First-principles data

Crystal; Symmetry; Method; Density of states within about 0.4 eV of the Fermi level [states/eV per atom]
NiAgAl3; I4mm; HSE; 0.340